DFT-r2SCAN predicts that Ra2MgPaO6 in Fm-3m has a magnitude of the O spin magnetic moment with spin-orbit coupling of 0.00 Bohr magnetons and a total spin mag. moment incl. SO coupling of 0.00 μB per formula unit.
r2SCAN+rVV10 gives K3Ca2USe6 in C2/m a magnitude of the U spin magnetic moment with spin-orbit coupling of 1.22 Bohr magnetons.
DFT-r2SCAN predicts that URhGa in P-62m has a magnitude of the U spin magnetic moment with spin-orbit coupling of 1.76 Bohr magnetons.
DFT-r2SCAN gives VNiSb in P4/nmm a magnitude of the V spin magnetic moment with spin-orbit coupling of 1.40 Bohr magnetons.
DFT-r2SCAN gives Sr2MgSbO6 in R-3 a magnitude of the O spin magnetic moment with spin-orbit coupling of 0.16 Bohr magnetons and a total spin mag. moment incl. SO coupling of 1.00 μB per formula unit.
DFT-r2SCAN gives L12 WCo3 a magnitude of the W spin magnetic moment with spin-orbit coupling of 0.18 Bohr magnetons, a magnitude of the Co spin magnetic moment with spin-orbit coupling of 0.49 Bohr magnetons and a total spin mag. moment incl. SO coupling of 1.04 μB per formula unit.
r2SCAN+U gives CrPaSiO6 in P-31c a magnitude of the Cr spin magnetic moment with spin-orbit coupling of 2.51 Bohr magnetons.
r2SCAN+rVV10 gives RbReCl6 in R-3 a magnitude of the Re spin magnetic moment with spin-orbit coupling of 1.20 Bohr magnetons and a total spin mag. moment incl. SO coupling of 1.94 μB per formula unit.
DFT-r2SCAN predicts that Hf3Mn2Ir in P4/mmm has a magnitude of the Hf spin magnetic moment with spin-orbit coupling of 0.11 Bohr magnetons, a magnitude of the Mn spin magnetic moment with spin-orbit coupling of 0.65 Bohr magnetons and a total spin mag. moment incl. SO coupling of 0.68 μB per formula unit.
r2SCAN+U+rVV10 gives KMnPuCl6 in P-31c a magnitude of the Mn spin magnetic moment with spin-orbit coupling of 4.49 Bohr magnetons and a magnitude of the Pu spin magnetic moment with spin-orbit coupling of 4.54 Bohr magnetons.
r2SCAN+U predicts that CrWO4 in Pc has a magnitude of the Cr spin magnetic moment with spin-orbit coupling of 2.51 Bohr magnetons, a magnitude of the W spin magnetic moment with spin-orbit coupling of 0.42 Bohr magnetons and a total spin mag. moment incl. SO coupling of 3.97 μB per formula unit.
r2SCAN+U predicts that NiTe4O12 in P1 has a magnitude of the Ni spin magnetic moment with spin-orbit coupling of 1.67 Bohr magnetons and a total spin mag. moment incl. SO coupling of 2.00 μB per formula unit.
DFT-r2SCAN predicts that Mn2NiPtSb2 in R3m has a magnitude of the Mn spin magnetic moment with spin-orbit coupling of 3.97 Bohr magnetons, a magnitude of the Ni spin magnetic moment with spin-orbit coupling of 0.21 Bohr magnetons and a total spin mag. moment incl. SO coupling of 8.23 μB per formula unit.
DFT-r2SCAN predicts that Hf4VFe5 in P4/mmm has a magnitude of the V spin magnetic moment with spin-orbit coupling of 1.73 Bohr magnetons and a total spin mag. moment incl. SO coupling of 2.41 μB per formula unit.
r2SCAN+U+rVV10 gives WHCl6 in P-1 a magnitude of the W spin magnetic moment with spin-orbit coupling of 0.59 Bohr magnetons.
DFT-r2SCAN predicts that SrCrPu2N4 in Cmcm has a magnitude of the Cr spin magnetic moment with spin-orbit coupling of 1.98 Bohr magnetons, a magnitude of the Pu spin magnetic moment with spin-orbit coupling of 3.88 Bohr magnetons, a magnitude of the N spin magnetic moment with spin-orbit coupling of 0.18 Bohr magnetons and a total spin mag. moment incl. SO coupling of 11.67 μB per formula unit.